BaSr3Co2Pd2N2 (space group Fmmm), +1% biaxial strain in the (010) plane by r²SCAN+SOC → density of states within about 0.2 eV of the Fermi level 0.411 states/eV per atom, energy relative to the unstrained cell 2.530 meV/atom, mean in-plane stress, positive in tension 1.931 GPa
HfPtSe3Te (space group P3m1), biaxial ε∥ = -0.75%, (0001) plane by rVV10 → density of states within about 0.2 eV of the Fermi level 0.174 states/eV per atom, energy relative to the unstrained cell 1.183 meV/atom, mean in-plane stress, positive in tension -0.972 GPa
BaLaTe2 (space group R-3m), under biaxial strain of +2% in the (0001) plane, other dimensions fixed by HSEsol+SOC → density of states within about 0.2 eV of the Fermi level 0.429 states/eV per atom, mean Fermi velocity 6.016 10⁵ m/s, energy relative to the unstrained cell 8.884 meV/atom, mean in-plane stress, positive in tension 1.839 GPa
V3W5 (space group Im-3m) by optB86b-vdW → density of states within about 0.2 eV of the Fermi level 0.541 states/eV per atom
Zr3BN (space group R32), on the lattice of Zr3CN by MS-B86bl → density of states within about 0.2 eV of the Fermi level 0.512 states/eV per atom
Nb3W5 (space group Pmm2) by GGA-PBEsol → density of states within about 0.2 eV of the Fermi level 0.793 states/eV per atom, shear modulus (Hill average) 79.76 GPa, Young's modulus (Hill average) 217.3 GPa, Poisson's ratio (Hill average) 0.362, longitudinal speed of sound in a polycrystal 4.957 km/s, transverse speed of sound in a polycrystal 2.305 km/s
ScHfZnIn (space group P4mm) by HISS → density of states within about 0.2 eV of the Fermi level 0.474 states/eV per atom, mean Fermi velocity 3.376 10⁵ m/s
YZnNiSn2 (space group I-4m2), on the lattice of YZnNiGe2 by r²SCAN → density of states within about 0.2 eV of the Fermi level 0.196 states/eV per atom